First-principles data

When NaFe3O5 (Pnnm) is calculated with r²SCAN+U, the mean atomic volume is 10.8 A^3/atom.

We ran LDA on baddeleyite-type titania (P2<sub>1</sub>/c) and found that its total magnetic moment per atom is 0.00 Bohr magnetons per atom.

We ran r2SCAN on CeGaMg (P-62m) and found that its density ρ is 5.24 g/cm³, its E<sub>compound</sub> − E<sub>competing</sub> phases is -50 meV per atom, its crystal binding energy relative to isolated atoms is 3.33 eV per atom and its D(E<sub>F</sub>) is 0.14 per eV per atom.

We ran DD-r²SCANH with spin-orbit coupling on Cu<sub>3</sub>I<sub>6</sub>Sb (P31m) and found that its difference between the lowest direct and fundamental band gaps (E<sub>dir</sub> − E<sub>g</sub>) in DD-r2SCANH is 0.03 eV.

We ran HSE06 on natisite-type GeLi<sub>2</sub>O<sub>5</sub>Ti and found that its mean atomic volume is 10.8 A^3/atom.

When AlEuKNbO<sub>6</sub> (P1) is calculated with r2SCAN (remark: the magnetic order is undecided), the total magnetic moment per atom is 0.60 Bohr magnetons per atom.

When MgRh<sub>2</sub>Tl (Fm-3m) is calculated with r2SCAN, the total magnetic moment per atom is 0.00 Bohr magnetons per atom.

When SrBeAs2 (Imm2) is calculated with r2SCAN, the density ρ is 4.86 g/cm³, the E<sub>compound</sub> − E<sub>competing</sub> phases is -7 meV per atom and the crystal binding energy relative to isolated atoms is 3.64 eV per atom.

We ran r²SCAN+rVV10 on LiCuO2 (P3m1) and found that its calculated VBM–CBM gap is 0.99 eV.

When Cs3Rb3Y2F12 (R3) is calculated with r2SCAN, the total magnetic moment per atom is 0.00 Bohr magnetons per atom.

We ran an independent-particle absorption spectrum with spin-orbit coupling (PBE, with HSE06's shift) on demicheleite-(Cl) (bismuth sulfide chloride) (Pnma) (gap: HSE06, wavelength: 900, thickness: 500) and found that its calculated energy of the absorption threshold above the fundamental gap, including spin–orbit interaction is 0.35 eV, its polarization-dependent absorption edge shift including spin-orbit effects is 0.10 eV, its absorption coefficient at 900 nm with SOC is 0.00 per μm, its upper limit of solar power conversion efficiency (PCE) for a 500 nm film with SOC included is 15.6 %, its real part of the complex refractive index at 900 nm including spin-orbit effects is 3.04 and its optical birefringence at λ = 900 nm with spin-orbit interaction is 0.297.

We ran r²SCAN+rVV10 on Na2Se (Pnma) and found that its E<sub>form</sub> is -1.23 eV per atom. When Na2Se (cubic, Fm-3m) is measured, the formation enthalpy is -343 kJ/mol, or -1.18 eV/atom (298 K).

We ran HSE06 on K2Ag2HfTe4 (C222) and found that its calculated VBM–CBM gap is 1.99 eV.

We ran r2SCAN on thallium(III) oxychloride (Pmmn) and found that its mean atomic volume is 22.0 A^3/atom.

We ran HSE06 on CuLi<sub>2</sub>N (Pbcm) and found that its calculated VBM–CBM gap is 1.26 eV.

We ran r2SCAN on CaF<sub>6</sub>Mg<sub>2</sub> (P-31m) and found that its density ρ is 3.00 g/cm³, its E<sub>compound</sub> − E<sub>competing</sub> phases is 25 meV per atom and its crystal binding energy relative to isolated atoms is 5.14 eV per atom.

We ran r²SCAN+rVV10 on tantalum triselenide (P6<sub>3</sub>/mcm) and found that its E<sub>form</sub> is -0.53 eV per atom.

We ran r2SCAN on HgZn3Te4 (P-4m2) and found that its mean atomic volume is 30.2 A^3/atom.

We ran r2SCAN on As<sub>3</sub>CaCo<sub>4</sub> (P4/mmm) and found that its mean atomic volume is 14.9 A^3/atom.

When L12 MnPt<sub>3</sub> (Pm-3m) is calculated with r2SCAN, the maximum atomic magnetic moment μ<sub>max</sub> is 4.06 μB, the magnetic polarization J is 0.89 T, the magnitude of the spin polarization at the Fermi level is 22 % and the energy change from FM to the most stable non-FM ordering is 29.5 meV per magnetic atom. When MnPt3 (Pm-3m) is measured, the ordered moment is 3.6 μB (Cu3Au type, for Mn, 77 K, atomically ordered) and the saturation magnetisation is 0.8 T (AuCu3 type, 80 K).

We ran r2SCAN on ErCuSi (P63/mmc) and found that its E<sub>form</sub> is -0.73 eV per atom.

When RbB3O5 (C2/c) is calculated with r²SCAN+rVV10, the bulk modulus B is 75 GPa.

When AgAuF<sub>8</sub> (P-1) is calculated with r²SCAN+D4, the mean atomic volume is 13.8 A^3/atom.

We ran r2SCAN on SrSiF6 (R-3m) and found that its density ρ is 4.10 g/cm³, its E<sub>compound</sub> − E<sub>competing</sub> phases is -106 meV per atom and its crystal binding energy relative to isolated atoms is 5.28 eV per atom.

We ran r²SCAN+U on Fe<sub>2</sub>GdLaO<sub>6</sub> (Pmn2<sub>1</sub>) and found that its calculated VBM–CBM gap is 2.69 eV.

We ran HSE06 on BiHfSbO6 (P312) and found that its mean atomic volume is 13.8 A^3/atom.

When AgF<sub>6</sub>V (P312) (element: Li) is calculated with r²SCAN+U, the average binding energy E<sub>b</sub> of Li in the voids of the host lattice is 4.56 eV per atom, the mean lithium intercalation potential is 4.56 V, the volume increase of the Li-filled structure relative to the unfilled host is 1.8 %, the ΔE vs. competing phases (Li-filled host) is 6 meV per atom and the V<sub>avg</sub> for Li intercalation is 4.56 V.

We ran PBE force theorem, mean field on L12 Fe<sub>3</sub>Ga (transition: Curie) and found that its mean-field Curie temperature from the magnetic force theorem is 1734 K.

We ran HSE06 on AgAuCs<sub>2</sub> (Fm-3m) and found that its calculated E<sub>g</sub>^dir is 0.98 eV.

We ran PBE on Sm2TiN3 (P-3m1) and found that its bulk modulus B is 177 GPa.

When As<sub>4</sub>Fe<sub>3</sub>Ni (Pm) is calculated with r2SCAN, the density ρ is 7.77 g/cm³, the E<sub>compound</sub> − E<sub>competing</sub> phases is 31 meV per atom, the crystal binding energy relative to isolated atoms is 3.90 eV per atom and the D(E<sub>F</sub>) is 0.23 per eV per atom.

We ran r2SCAN on LiRuF4 (P21/c) and found that its density ρ is 4.57 g/cm³, its E<sub>compound</sub> − E<sub>competing</sub> phases is 34 meV per atom and its crystal binding energy relative to isolated atoms is 4.21 eV per atom.